Computed values

According to r2SCAN+rVV10, cubic Cs₂PoBr₆ [No. 225] has a V_zz(Cs) of 0.00 ×10²¹ V/m², a V_zz(Po) of 0.00 ×10²¹ V/m², a V_zz(Br) of 32.6 ×10²¹ V/m², an EFG asymmetry parameter η at the Br site of 0.00, a size of the Br NMR quadrupolar coupling C_Q of 243 MHz and a highest Br NQR frequency of 122 MHz.

According to r²SCAN, orthorhombic CuAuIn₂S₄ [No. 42] has a V_zz(Cu) of 4.50 ×10²¹ V/m², an EFG asymmetry parameter η at the Cu site of 0.49, a size of the Cu NMR quadrupolar coupling C_Q of 23.9 MHz, a highest Cu NQR frequency of 12.4 MHz, a V_zz(In) of -5.51 ×10²¹ V/m² and an EFG asymmetry parameter η at the In site of 0.76.

According to r2SCAN+U, cubic LuNi₇O₁₂ [No. 204] has a V_zz(Lu) of 0.00 ×10²¹ V/m², a V_zz(O) of -11.5 ×10²¹ V/m², an EFG asymmetry parameter η at the O site of 0.31, a size of the O NMR quadrupolar coupling C_Q of 7.11 MHz and a highest O NQR frequency of 2.09 MHz.

According to r2SCAN+rVV10, tetragonal Tl₅Hg₂I₄Br₅ [No. 140] has a V_zz(I) of 51.8 ×10²¹ V/m², an EFG asymmetry parameter η at the I site of 0.36, a size of the I NMR quadrupolar coupling C_Q of 862 MHz and a highest I NQR frequency of 252 MHz.

At the r2SCAN+rVV10 level, monoclinic Rb₂Y₂HfS₆ [No. 12] shows a V_zz(Hf) of -1.61 ×10²¹ V/m², an EFG asymmetry parameter η at the Hf site of 0.05, a size of the Hf NMR quadrupolar coupling C_Q of 131 MHz and a highest Hf NQR frequency of 28.1 MHz.

At the r²SCAN level, tetragonal Pd₅AgGe [No. 123] shows a V_zz(Ag) of 1.26 ×10²¹ V/m², an EFG asymmetry parameter η at the Ag site of 0.00, a V_zz(Ge) of -0.18 ×10²¹ V/m², an EFG asymmetry parameter η at the Ge site of 0.00, a size of the Ge NMR quadrupolar coupling C_Q of 0.854 MHz and a highest Ge NQR frequency of 0.142 MHz.

At the r2SCAN+U+rVV10 level, triclinic FeOF₃ [No. 2] shows a V_zz(Fe) of 3.41 ×10²¹ V/m², an EFG asymmetry parameter η at the Fe site of 0.92, a V_zz(O) of 14.4 ×10²¹ V/m², an EFG asymmetry parameter η at the O site of 0.01, a size of the O NMR quadrupolar coupling C_Q of 8.89 MHz and a highest O NQR frequency of 2.67 MHz.

According to r2SCAN+rVV10, monoclinic C₈H₇O₂RbTe [No. 14] has a V_zz(Rb) of 3.49 ×10²¹ V/m², an EFG asymmetry parameter η at the Rb site of 0.70, a size of the Rb NMR quadrupolar coupling C_Q of 11.3 MHz, a highest Rb NQR frequency of 6.07 MHz, a V_zz(Te) of 65.2 ×10²¹ V/m² and an EFG asymmetry parameter η at the Te site of 0.68.

According to r2SCAN+rVV10, orthorhombic K₃Na₂SnBi₃ [No. 73] has a V_zz(Sn) of -6.58 ×10²¹ V/m² and an EFG asymmetry parameter η at the Sn site of 0.57.

According to r2SCAN+U, orthorhombic Sr₂HoCu₂GaO₇ [No. 46] has a V_zz(Sr) of -3.32 ×10²¹ V/m², an EFG asymmetry parameter η at the Sr site of 0.44, a size of the Sr NMR quadrupolar coupling C_Q of 24.5 MHz, a highest Sr NQR frequency of 4.02 MHz, a V_zz(Cu) of -9.37 ×10²¹ V/m² and an EFG asymmetry parameter η at the Cu site of 0.05.

At the r2SCAN+rVV10 level, tetragonal BaPd₂GeSe₄ [No. 121] shows a V_zz(Ba) of -3.05 ×10²¹ V/m², an EFG asymmetry parameter η at the Ba site of 0.00, a size of the Ba NMR quadrupolar coupling C_Q of 17.4 MHz, a highest Ba NQR frequency of 8.69 MHz, a V_zz(Ge) of 0.07 ×10²¹ V/m² and an EFG asymmetry parameter η at the Ge site of 0.00.

According to r²SCAN, monoclinic La₃Pd₃Si [No. 12] has a V_zz(Si) of 1.31 ×10²¹ V/m² and an EFG asymmetry parameter η at the Si site of 0.54.

At the r²SCAN level, tetragonal Zr₂TiNbO [No. 123] shows a V_zz(O) of -2.17 ×10²¹ V/m², an EFG asymmetry parameter η at the O site of 0.00, a size of the O NMR quadrupolar coupling C_Q of 1.34 MHz and a highest O NQR frequency of 0.403 MHz.

According to r²SCAN, tetragonal Y₅Rh₄Si₁₀ [No. 127] has a V_zz(Rh) of -2.86 ×10²¹ V/m² and an EFG asymmetry parameter η at the Rh site of 0.42.

According to r²SCAN, tetragonal LaAgOSe [No. 129] has a V_zz(Ag) of -1.75 ×10²¹ V/m², an EFG asymmetry parameter η at the Ag site of 0.00, a V_zz(La) of 10.8 ×10²¹ V/m², an EFG asymmetry parameter η at the La site of 0.00, a size of the La NMR quadrupolar coupling C_Q of 53.7 MHz and a highest La NQR frequency of 11.5 MHz.

At the r²SCAN level, monoclinic Ta₆NbMo₂ [No. 12] shows a V_zz(Nb) of 3.45 ×10²¹ V/m², an EFG asymmetry parameter η at the Nb site of 0.76, a size of the Nb NMR quadrupolar coupling C_Q of 26.7 MHz, a highest Nb NQR frequency of 4.23 MHz, a V_zz(Mo) of -2.68 ×10²¹ V/m² and an EFG asymmetry parameter η at the Mo site of 0.24.